Calculated properties

Zn3AlSb3 in #137 | r²SCAN+rVV10 | magnetization M: 0.00 μB/atom
BiNi2AlO6 in #2 | r²SCAN+U+rVV10 | magnetization M: 0.00 μB/atom